DFT results

GGA-PBEsol run on AuCu3-type Ir3U, compare: elements finished: E_g (PBEsol) = 0.00 eV; vs experimental value: band gap 0 eV (AuCu3 type, a metal, no gap)
HSE run on wurtz-stannite CdCu2SiS4 finished: calculated band gap = 2.39 eV; vs experimental value: band gap 2.45 eV (wurtz-stannite, 300 K, indirect)
learned potential, on a structure that it relaxed and DFT didn't run on Ba3Co10O17 (R-3m), (0001) surface, slab: large finished: H adsorption energy from a machine-learned potential (geometry optimized with that potential, not DFT) = -1.49 eV, ML-potential ΔE_ads(CH3) on the ML-relaxed, not DFT-relaxed, structure = -0.29 eV, E_ads(H) − E_ads(CH3) (ML potential energies and geometry, not DFT-relaxed) = -1.19 eV
r²SCAN run on Ba4LaO5 (barium lanthanum oxide) (No. 79) finished: incompressibility = 75 GPa
r2SCAN+U run on MnTi7F24 (manganese titanium fluoride) (No. 2) finished: incompressibility = 15 GPa
r²SCAN run on Mn-Al compound Mn3Al (No. 139) finished: incompressibility = 100 GPa
r²SCAN run on YGa7N8 (yttrium gallium nitride) (No. 8) finished: ionisation energy of a hydrogen-like donor = 22.8 meV, effective Bohr radius of a hydrogenic donor = 28.9 angstrom, effective static dielectric constant seen by a point charge = 10.9
r²SCAN run on Nb-Be compound NbBe4 (No. 139), (103) surface finished: specific surface energy = 3.06 J/m²
r2SCAN+rVV10 run on La2ZrO5 (Pnma) finished: modulus of elasticity in shear = 63 GPa, Young's modulus E = 165 GPa
r2SCANh run on La7Cu16NiO32 (lanthanum copper nickel oxide) (No. 1) finished: volume = 11.7 Å^3/atom
r2SCAN+rVV10 run on AgHg2AlTe4 (silver mercury aluminum telluride) (No. 121) finished: crystal elongation from the Wulff construction = 1, flatness of the equilibrium crystal habit = 1.32, fraction of the Wulff shape covered by the predominant {hkl} family = 50 %, area-averaged γ of the equilibrium crystal shape (ECS) = 0.31 J/m², ΔE_f (5 nm particle) = -0.196 eV per atom, sphericity (Wulff construction) = 0.90
r²SCAN run on SrPt2As2 (strontium platinum arsenide) (No. 14), (21-2) surface finished: work function φ = 3.97 eV
r²SCAN run on Cd6SnO8 (Fm-3m) finished: modulus of elasticity in shear = 50 GPa, Young's modulus E = 134 GPa
r²SCAN run on ErFe3Ge2 (erbium iron germanide) (No. 191) finished: average formation energy E_f for a vacancy set = 1.97 eV
r²SCAN run on Tb-Ni-Cu compound TbNi4Cu (No. 187) finished: density = 9.42 g/cm3, formation energy with respect to competing phases = 2 meV/atom, DOS(E_F) = 0.80 per eV per atom
r²SCAN run on V5AlC2 (Immm), (013) surface finished: work function φ = 3.90 eV
r2SCAN+rVV10 run on Hg24Cd7MoSe32 (mercury cadmium molybdenum selenide) (No. 8) finished: incompressibility = 49 GPa
the study of a defect (r2SCAN, against HSE06's band edges) run on Ag6SiO8S (No. 141), P-on-S substitution (P_S) finished: defect formation energy for a midgap Fermi level, minimized over the allowed atomic chemical potentials = 0.40 eV, defect formation energy at mid-gap on the lowest-energy site under the most favorable growth conditions = 0.40 eV
r²SCAN run on Rb2Ti4O9 (rubidium tetratitanate) (No. 12) finished: E_form = -3.12 eV per atom
r²SCAN run on B2 ZnTi (110) (No. 221) finished: r²SCAN adsorption energy of H = -1.13 eV, r²SCAN adsorption energy of S = -3.32 eV, E_ads(H) − E_ads(S) (r2SCAN) = 2.19 eV
r2SCAN+rVV10 run on MgP2O6 (magnesium metaphosphate) (No. 15) finished: volume = 11.6 Å^3/atom
r2SCAN+rVV10 run on LiLaSb (lithium lanthanum antimonide) (No. 129) finished: volume = 26.0 Å^3/atom
r²SCAN run on Co-Al compound CoAl4 (No. 74), (011) surface, NSP calculation finished: specific surface energy = 1.42 J/m²
r²SCAN run on Rb8Li8Mg7CoO16 (Cm) (remark: the magnetic order is undecided) finished: maximum magnetic moment on an individual atom = 2.36 μB, volume magnetization μ_0M = 0.06 T, energy of the lowest non-ferromagnetic order relative to the ferromagnetic state = -1 meV per magnetic atom
r²SCAN run on MnZnSb (manganese zinc antimonide) (No. 11) finished: modulus of elasticity in shear = 37 GPa, Young's modulus E = 92 GPa
r²SCAN run on Sc8Ti9PtB36 (R-3m), (0001) surface finished: specific surface energy = 3.10 J/m²
r²SCAN run on NaBe7Sn8As16 (sodium beryllium tin arsenide) (No. 82) finished: E_form = -0.20 eV per atom
RPBE run on Mg-Pd-Au compound MgPd4Au4 (No. 139), (301) surface finished: DFT-RPBE adsorption energy E_ad of molecularly adsorbed O2 = -0.18 eV
RPBE run on PtS (platinum monosulfide) (No. 84), (121) surface (remark: on (121), C next to Pt, O to S, at a higher saddle than the lowest, with the bond at 1.90 Å) finished: RPBE transition-state energy for CO2 dissociation = 1.66 eV
r²SCAN run on Cu4TiS4 (copper titanium sulfide) (No. 121) finished: lowest E_f (antisite pair) = 2.06 eV
r²SCAN run on Hf2ON2 (No. 1) finished: modulus of elasticity in shear = 108 GPa, Young's modulus E = 280 GPa
r²SCAN run on MnCoP (manganese cobalt phosphide) (No. 62), (100) surface finished: work function φ = 3.62 eV